Computed values

[GGA-PBEsol] Sc4Rh2CoPd in R-3m, (10-10)-oriented surface, 3.9 Å thick layer: E_surf = 1.8 J/m2